Calculated properties

Task: estimate the HSE06 result for AuAsSe (space group P21/m) (at 1.5 GPa).
Answer: theoretical E_g 0.0 eV

Task: estimate the PBEsol result for MoAu4 (space group C2/m, no. 12).
Answer: theoretical E_g 0.0 eV